CrN [P-6m2], +3.38% [1-100]/[11-20] shear strain | GGA-PBE | density of states within about 0.2 eV of the Fermi level 0.713 states/eV per atom | mean Fermi velocity 3.281 10⁵ m/s | energy relative to the unstrained cell 7.281 meV/atom | shear stress 8.524 GPa
Mo2Re [Fmmm], -1% (001) biaxial strain | GGA-PBEsol | volume 14.9 Å³ per atom
LiLaMgP2 [Pmmm] | SevenNet-0 (machine-learned potential) (remark: doubtful: it relaxed to a cell whose proportions differ from the given one's by over 8%) | volume 19.9 Å³ per atom
GaB3N2P2 [P3m1] | GFN1-xTB (tight binding) | density of states within about 0.2 eV of the Fermi level 0.194 states/eV per atom